At the DFT (LDA) level, a neutral Cs vacancy defect in CsRbAg2HfSe4 in P2, No. 3 (36-atom cell, from the pure elements) (remark: doubtful: it includes the strain energy of another functional's geometry) shows a defect formation energy of 3.33 eV.

According to DFT-HSE06, a neutral He interstitial in NaLuRuH6 in F-43m, No. 216 (36-atom cell, from the pure elements) (remark: doubtful: it includes the strain energy of another functional's geometry) has a defect formation energy of 1.28 eV.

According to DFT (LDA), a neutral In vacancy defect (next to 3 N) in In5N2PAs2 in Imm2, No. 44 (30-atom cell, from the pure elements) (remark: doubtful: it includes the strain energy of another functional's geometry) has a defect formation energy of 4.11 eV.

At the DFT-PBEsol level, a neutral Ni vacancy defect (next to 1 Ge and 11 Ni) in Ni8Ge in I4/mmm, No. 139 (27-atom cell, Ge-rich) shows a defect formation energy of 1.56 eV.

At the DFT-r2SCAN level, a neutral Se vacancy (site 2 of 3) in Cd2SSe in Pm (24-atom cell, from the pure elements) shows a defect formation energy of 3.00 eV.

According to DFT-r2SCAN, a neutral N vacancy defect in Zr3InCN in P-3m1, No. 164 (36-atom cell, from the pure elements) has a defect formation energy of 3.65 eV.

At the PET-MAD-S 1.6 (machine-learned potential) level, a neutral Ru vacancy defect (site 1 of 2) in VWRu6 in P-6m2, No. 187 (24-atom cell, from the pure elements) shows a defect formation energy of 2.51 eV.

According to DFT-r2SCAN, a neutral Nb vacancy (site 5 of 5) in Nb12Al3Sn in Pmmm (32-atom cell, from the pure elements) has a defect formation energy of 2.29 eV.

According to DFT-r2SCAN, a neutral Cu vacancy in Ca3Cu2Ni2As4 in P-3m1 (33-atom cell, from the pure elements) has a defect formation energy of 0.51 eV.

According to DFT-PBEsol, a neutral O vacancy defect (site 1 of 3) in CdSnGeO5 in C2/c, No. 15 (32-atom cell, from the pure elements) has a defect formation energy of 3.52 eV.

At the MACE-MPA-0 (machine-learned potential) level, a neutral H interstitial in rubidium tellurate in I4/mmm, No. 139 (35-atom cell, from the pure elements) shows a defect formation energy of -0.69 eV.

At the DFT-HSE06 level, a neutral Br vacancy defect (site 4 of 7) in CsBi2Br7 in P-1, No. 2 (40-atom cell, from the pure elements) shows a defect formation energy of 2.35 eV.

At the r2SCAN+rVV10 level, a neutral Zn vacancy defect (5-fold site) in CuZn2WO6 in P1, No. 1 (30-atom cell, from the pure elements) (remark: doubtful: it includes the strain energy of another functional's geometry) shows a defect formation energy of 4.43 eV.

At the r2SCAN+SOC level, a neutral B interstitial in Nb4Ir3Rh in Pmmm (32-atom cell, from the pure elements) (remark: doubtful: it includes the strain energy of another functional's geometry) shows a defect formation energy of 0.03 eV.

According to DFT-r2SCAN, a neutral Cu interstitial in Ca2Ru3O8 in C2/m, No. 12 (26-atom cell, from the pure elements) (remark: doubtful: it includes the strain energy of another functional's geometry) has a defect formation energy of 1.09 eV.

According to DFT (LDA), a neutral Ti vacancy defect in Sr2TiTaO6 in Fm-3m, No. 225 (40-atom cell, from the pure elements) (remark: doubtful: it includes the strain energy of another functional's geometry) has a defect formation energy of 6.24 eV.

According to r2SCAN+D3(BJ), a neutral Li vacancy defect in lithium chloride in F-43m, No. 216 (54-atom cell, Cl-rich) has a defect formation energy of 1.41 eV.

According to DFT-HSE06, a neutral Ni vacancy defect (site 1 of 3) in Mg2LaNi9 in R-3m, No. 166 (36-atom cell, from the pure elements) (remark: doubtful: it includes the strain energy of another functional's geometry) has a defect formation energy of 0.93 eV.

At the SOGGA11 level, a neutral Pd vacancy in Sc5PtPd2 in Fmmm (32-atom cell, from the pure elements) (remark: doubtful: it includes the strain energy of another functional's geometry) shows a defect formation energy of 1.64 eV.

According to DFT (LDA), a neutral Al vacancy defect (next to 8 Al and 4 Ti) in TiMoAl4 in I-4m2, No. 119 (48-atom cell, from the pure elements) (remark: doubtful: it includes the strain energy of another functional's geometry) has a defect formation energy of 1.87 eV.

According to r2SCAN+D4, a neutral H interstitial in Ga5NPAs3 in Cm, No. 8 (30-atom cell, from the pure elements) has a defect formation energy of -0.09 eV.

According to DFT-r2SCAN, a neutral Zr interstitial in Zr2Ga in P63/mmc (36-atom cell, Ga-rich) has a defect formation energy of 5.30 eV.

At the mBEEF level, a neutral La vacancy defect (site 5 of 5) in MgLa14Bi in P4/mmm, No. 123 (32-atom cell, from the pure elements) (remark: doubtful: it includes the strain energy of another functional's geometry) shows a defect formation energy of 1.09 eV.

At the DFT-HSE06 level, a neutral Sn vacancy defect (3-fold site) in Sn4Bi2P in R-3m, No. 166 (28-atom cell, from the pure elements) (remark: doubtful: it includes the strain energy of another functional's geometry) shows a defect formation energy of 0.68 eV.